Simulation summary

According to r2SCAN, interstitial Si in ordered Sc0.125Al0.875N in Cm, monoclinic (atomically ordered alloy) (remark: this charge state isn't settled) has a net atomic charge of Si from Bader analysis, defect charge state +2 of 1.60 e, a net atomic charge of Si from Bader analysis, defect charge state -1 of -0.60 e and a net atomic charge of Si from Bader analysis, defect charge state -2 of -1.17 e.
At the r2SCAN+rVV10 level, a top Si atom (originally bonded to 3 N and 1 F) carrying 1 OCH3 (the surface has 1 F fewer) on β-Si3N4(0001) surface terminated with 6.0 F and 6.0 NH per nm² (periodic surface cell, 1.50 nm² in area) shows a q_Bader(Si) of 3.25 e, a total ligand charge from Bader analysis of -0.84 e, a Δz of the Si atom (positive outward) of 0.04 Å, a shortest bond distance from the Si atom to the surface of 1.70 Å and a no. of Si-surface bonds left of 3.
According to r2SCAN, interstitial Si in tetragonal BaTiO3 (remark: the perfect host is probably unstable at 0 K) has a net atomic charge of Si from Bader analysis, defect charge state +4 of 3.18 e.